Simulation summary

Compound	System	Method	Remark	Length of the new N-H bond in the product [Å]
amorphous Si3N4 with 4.3 F and 4.3 NH per nm²	etch step (*N)SiF3 + HF(g) → *NH + SiF4(g) (HF breaking the last Si-N back bond; once the site has reacted with 2 HF), at the Si that starts bonded to F at 1.57, F at 1.58, F at 1.58 and N at 1.67 Å, whose 1.67 Å bond breaks, 1.16 nm² cell	r²SCAN+rVV10	its edge-sharing tetrahedra may be unusually reactive; one patch of a glass that a learned potential made; one site of one small amorphous model; the surface is metastable, as it has a lower form	1.01